Computed values

| crystal | symmetry | case | method | result |
|---|---|---|---|---|
| Ni2Al3 | P-3m1 | Sc migration by the vacancy mechanism, starting from Sc on Ni's site and a vacancy of Ni, whose lowest pair has Sc moved to Al's site | r2SCAN | m_Sc at the TS 0 Bohr magnetons; saddle-point relaxation volume 17.1 Å^3; nearest scandium-nickel distance at the transition state 2.70 angstrom; nearest scandium-aluminum distance at the transition state 2.85 angstrom |
| NbAl3 | I4/mmm, #139 | scandium diffusion via vacancies, substituting for Al, as a complex with a vacant Al site | r2SCAN | m_Sc at the TS 0 Bohr magnetons; saddle-point relaxation volume 7.8 Å^3; nearest scandium-aluminum distance at the transition state 2.75 angstrom; nearest scandium-niobium distance at the transition state 2.86 angstrom |